At the r²SCAN+rVV10 level, magnesium silicon arsenide (101) [I-42d] on a cadmium sulfide (110) [F-43m] substrate shows an interfacial work of separation of 0.95 J/m², a shortest interfacial contact distance of 2.25 Å and an interface dipole Δ of -0.51 eV.

According to r²SCAN+rVV10 with HSE06 band edges, an aluminum diboride (10-12) [P6/mmm] contact to silicon(100) [Fd-3m] (remark: this method failed a lab check: a barrier's change between two metals on one substrate) has an electron injection barrier of 0.55 eV and a hole injection barrier of 0.56 eV.

According to r²SCAN+rVV10, Pnma MoO3(100) on I-42m Cu2ZnSiTe4(001) has an interfacial work of separation of 0.52 J/m², a shortest interfacial contact distance of 1.90 Å and an interface dipole Δ of 2.45 eV.

At the r²SCAN with HSE06 band edges level, the a-ZrO2/antimony interface (remark: a learned potential made the glass; doubtful) shows a hole injection barrier of 3.335 eV.

According to r²SCAN+rVV10, P31c Si3N4(10-10) on F-43m BN(110) has an interfacial work of separation of 1.41 J/m², a shortest interfacial contact distance of 1.49 Å and an interface dipole Δ of 0.76 eV.

At the r²SCAN+rVV10 with HSE06 band edges level, 1L-tungsten ditelluride/1L-Mo0.25W0.75Se2 shows a conduction-band edge of WTe2 above that of Mo0.25W0.75Se2 of 0.008 eV.

According to r²SCAN+rVV10, pentatitanium trisilicide (0001) [P63/mcm] on a samarium(0001) [P63/mmc] substrate has an interfacial work of separation of 2.84 J/m², a shortest interfacial contact distance of 2.84 Å and a contact potential difference Φ(Ti5Si3) − Φ(Sm) of 1.05 eV.

According to r²SCAN+rVV10 with HSE06 band edges, a scandium disilicate (010) [C2/m]/MgPdF6(21-3-2) [R-3] heterostructure has a valence-band edge of Sc2Si2O7 above that of MgPdF6 of 2.53 eV and a conduction-band edge of Sc2Si2O7 above that of MgPdF6 of 4.68 eV.

At the r²SCAN+rVV10 level, nickel disilicide (110) [Fm-3m] on a gallium antimonide (110) [F-43m] substrate (remark: this method failed a lab check: work of separation) shows an interfacial work of separation of 1.08 J/m².

At the r²SCAN+rVV10 with HSE06 band edges level, I-4 InPS4(100) on I4mm Pb2ZrTiO6(110) [perovskite (100)] shows a valence-band edge of InPS4 above that of Pb2ZrTiO6 of -1.47 eV.

At the r²SCAN with hybrid band edges level, a-Hf0.8Pr0.2O1.9 in contact with gallium nitride (remark: a learned potential made the glass; this method failed a lab check: barrier for electrons; 4f levels left out) shows a conduction-band edge of Hf0.8Pr0.2O1.9 above that of GaN of 1.887 eV.

At the r²SCAN+rVV10 level, the interface between silver(001) and carbon(0001) (graphite type) (remark: this method failed its lab check) shows an interfacial work of separation of 0.51 J/m², a metal–substrate work of adhesion Wa (not exceeding 2σ_metal) of 0.51 J/m² and a contact angle θ of 128 deg. Measurements on Ag on C (diamond) find a work of adhesion of 0.45 J/m² (1273 K, liquid metal, wetting angle).

At the r²SCAN+rVV10 level, tungsten carbide (10-10) [P-6m2] on a ScNiBi(100) [F-43m] substrate shows a shortest interfacial contact distance of 1.93 Å and an interface dipole Δ of 1.78 eV.

According to r²SCAN+rVV10, molybdenum disilicide (101) [I4/mmm] on an antimony telluride (0001) [R-3m] substrate has a shortest interfacial contact distance of 2.54 Å and an interface dipole Δ of 0.65 eV.

At the DFT (r2SCAN) level, 3C-SiC(110) contacted by pentaniobium trisilicide shows an interfacial energy of 2.51 J/m².

At the r²SCAN+rVV10 with HSE06 band edges level, a zirconium trisulfide (001) [P21/m]/zirconia(110) [Fm-3m] heterostructure shows a valence-band edge of ZrS3 above that of ZrO2 of -0.60 eV and a conduction-band edge of ZrS3 above that of ZrO2 of -3.63 eV.